RbBSe3 (space group P21/c), (010)-oriented surface, 18.4-Å-thick slab
functional: PBEsol
electron affinity: 2.19 eV

PbCl2-type barium dichloride, (001)-oriented surface, 18.7-Å-thick slab
functional: r2SCAN
electron affinity: 1.20 eV

cubic dititanium carbide, (001)-oriented surface, 4.3-Å-thick slab
functional: PBEsol
mean nearest-neighbor separation: 2.077 Å
height difference between the highest and lowest nuclei in the film: 2.302 Å
shortest interatomic distance: 2.068 Å

InAlO3 (space group R3c), (11-20) surface, 10.3 Å film
functional: PBE+D3
computed energy gap: 1.90 eV

GdNiSi (space group P4/nmm), (100) surface, 6.0 Å film
functional: PBEsol
work function: 3.23 eV

ordered W0.5Mo0.5Te2 (space group C2/m)
functional: PBEsol
remark: doubtful
m_h* (harmonic average over directions): 0.599 m_e

TlBiF4 (space group P-421m)
functional: PBEsol
m_h* (harmonic average over directions): 0.896 m_e

Ti2HfCN2 (space group P3m1), substitutional P impurity at the N site (next to 3 Hf and 3 Ti), 25% P-doped
functional: PBE
N(E) within ~0.4 eV of E_F: 0.334 states/eV per atom